Simulation summary

Within GGA-PBEsol, the Te(As) defect in monoclinic Al2PAs [Cm] (11.1% Te doping, in-plane biaxial strain of -3.6%, (11-20) orientation (pseudocubic {110})) is found to have a unit-cell parameter a of 6.581 Å, a b-axis lattice constant of 4.090 Å, a lattice constant c of 6.583 Å, an average distance from the dopant site to its 4 nearest neighbors of 2.628 Å and a change in cell volume per atom of 1.020 %.
Within GGA-PBE, monoclinic GeSiO4 [Cc] is found to have a unit-cell parameter a of 5.125 Å, a b-axis lattice constant of 8.868 Å, a lattice constant c of 8.514 Å, a theoretical density of 2.828 g/cm3, an average distance from each atom to its closest neighbor of 1.651 Å and a conventional-cell β of 91.50 degrees.
Within GGA-PBE, tetragonal MgCd2ZnSe4 [I-4] is found to have a unit-cell parameter a of 6.037 Å and a lattice constant c of 12.03 Å.
Within r2SCAN meta-GGA, the W(Nb) defect in WC-type niobium nitride (1 out of 18) is found to have a unit-cell parameter a of 2.948 Å, a lattice constant c of 2.874 Å, an average distance from the dopant site to its 6 nearest neighbors of 2.192 Å and a change in cell volume per atom of -0.443 %.
tetragonal K3Ta2NbO9 [P4/mmm] was studied in GGA-PBEsol, where its unit-cell parameter a equals 3.989 Å and its lattice constant c equals 11.97 Å.
Within PBE+D3(BJ), the Si(In) defect (next to 1 In and 3 Te) in trigonal In3GaTeSe3 [P3m1] (1 out of 12) is found to have a unit-cell parameter a of 4.024 Å, an average distance from the dopant site to its 4 nearest neighbors of 2.612 Å and a change in cell volume per atom of -1.657 %.
A (110) film of GaSb (about 9 Å thick) was studied in GGA-PBEsol, where its unit-cell parameter a equals 4.322 Å, its b-axis lattice constant equals 6.112 Å, its average distance from each atom to its closest neighbor equals 2.639 Å and its thickness excluding van der Waals radii equals 7.083 Å.
Within PBE+D3(BJ), monoclinic SnPtS2Se2 [Pm] is found to have a unit-cell parameter a of 5.351 Å, a b-axis lattice constant of 3.722 Å, a lattice constant c of 6.405 Å, a theoretical density of 6.977 g/cm3, an average distance from each atom to its closest neighbor of 2.482 Å and a conventional-cell β of 90.92 degrees.
The N(C) defect (site 2 of 2) in hexagonal hafnium carbide [P63mc] (1 out of 16) was studied in GGA-PBE, where its unit-cell parameter a equals 3.667 Å, its lattice constant c equals 10.71 Å, its average distance from the dopant site to its 4 nearest neighbors equals 2.163 Å and its change in cell volume per atom equals -0.914 %.
rhombohedral Li4Ag2ZnGe [R3m] was studied in GGA-PBEsol, where its unit-cell parameter a equals 4.374 Å and its lattice constant c equals 21.42 Å.
orthorhombic Mg5Al3 [Amm2] was studied in GGA-PBE, where its unit-cell parameter a equals 5.008 Å, its b-axis lattice constant equals 6.087 Å, its lattice constant c equals 10.57 Å, its theoretical density equals 2.087 g/cm3, its average distance from each atom to its closest neighbor equals 3.001 Å and its mean nearest-neighbour (NN) distance of aluminum for a coordination number of 12 equals 3.047 Å.
orthorhombic NbWMoSi6 [Fmm2] was studied in GGA-PBEsol, where its unit-cell parameter a equals 4.552 Å, its b-axis lattice constant equals 7.931 Å and its lattice constant c equals 13.65 Å.
The O(N) defect (next to 3 Hf and 3 Nb) in trigonal HfNbCrN3 [P3m1] (1 out of 12) was studied in GGA-PBE (remark: doubtful: the cells may differ in a second way, such as a distortion that only some of them made, so their differences needn't come from the stated change), where its unit-cell parameter a equals 3.130 Å, its lattice constant c equals 7.453 Å, its average distance from the dopant site to its 6 nearest neighbors equals 2.339 Å and its change in cell volume per atom equals -0.648 %.
Within GGA-PBEsol, the Ga(Ge) defect in monoclinic GeSi2N4 [P21/m] (1 out of 4) is found to have a unit-cell parameter a of 7.751 Å, a b-axis lattice constant of 2.966 Å, a lattice constant c of 7.824 Å, an average distance from the dopant site to its 4 nearest neighbors of 1.877 Å and a change in cell volume per atom of 0.847 %.
Within r2SCAN meta-GGA, vanadium at the titanium position (next to 3 C and 3 N) in trigonal Ti2HfCN2 [P3m1] (dopant: V, 12.5%) is found to have a unit-cell parameter a of 3.099 Å, a lattice constant c of 7.502 Å, an average distance from the dopant site to its 6 nearest neighbors of 2.162 Å and a change in cell volume per atom of -0.820 %.
Within GGA-PBEsol, rhombohedral AsP [R3m] is found to have a unit-cell parameter a of 3.635 Å, a lattice constant c of 9.606 Å, a theoretical density of 4.801 g/cm3, an average distance from each atom to its closest neighbor of 2.427 Å and a shortest interatomic distance of 2.427 Å.